Calculated properties

formula & symmetry & case & theory & remark & result \\
\hline
Al$_{2}$Mg$_{2}$Se$_{5}$ & P$\bar{3}$m1 & $\mathrm{Vac_{Se}}$ defect, Wyck. 1a, frac. coords. 0 0 0, most defect-favoring growth limit & r2SCAN+rVV10 with HSE06 band edges & further charges may be stable & formation energy (charge +2, Fermi level at VBM) -1.28 eV \\
BiCa$_{2}$F & P2$_{1}$/c & $\mathrm{Vac_{F}}$ defect, at the defect's most favorable μ limit & r2SCAN+rVV10 with HSE06 band edges & - & formation energy (charge +1, Fermi level at VBM) 0.03 eV; formation energy (charge 0, Fermi level at VBM) 0.54 eV; formation energy (charge -1, Fermi level at VBM) 2.15 eV \\